First-principles data

Sn₂GeSiO₈ (space group No. 12) by PET-MAD-S 1.6 (machine-learned potential) -> bulk elastic modulus 236 GPa
wurtzite gallium nitride (space group No. 186) by DFT-LDA -> bulk elastic modulus 215 GPa [experimental value: bulk modulus = 210 GPa (wurtzite, 300 K, adiabatic, from the measured elastic constants)]
PbGe (space group No. 216) by DFT-LDA -> bulk elastic modulus 45 GPa
YGa₂AlN₄ (space group No. 10), same cell size and shape as YSc₂AlN₄ by PET-OMAD-S (machine-learned potential) -> bulk elastic modulus 123 GPa
HfZr4N5 (space group C2/m) by MACE-MPA-0 (machine-learned potential) -> bulk elastic modulus 255 GPa
Hg4SSeTe2 (space group P3m1) by Stillinger-Weber (force field) -> bulk elastic modulus 49 GPa
TaNbBi₂ (space group No. 44) by PET-OMAD-S (machine-learned potential) -> bulk elastic modulus 118 GPa
CuTaO₃ (space group No. 167) by GGA-PBE -> bulk elastic modulus 208 GPa
MgMn6Ga6 (space group P6/mmm) by MACE-MPA-0 (machine-learned potential) -> bulk elastic modulus 80 GPa
WMo₂ReS₈ (space group No. 25) by GFN1-xTB (tight binding) (remark: doubtful: it relaxed to a cell whose proportions differ from the given one's by over 8%) -> bulk elastic modulus 54 GPa
In5GaSbAs5 (space group P3m1) by MACE-MPA-0 (machine-learned potential) -> bulk elastic modulus 51 GPa
CuBeN (space group No. 14) by GGA-PBEsol -> bulk elastic modulus 145 GPa